Calculated properties

PBE run on Ti2HgC2 (space group P4mm) (remark: without LO-TO splitting) finished: highest zone-center phonon frequency = 595 cm-1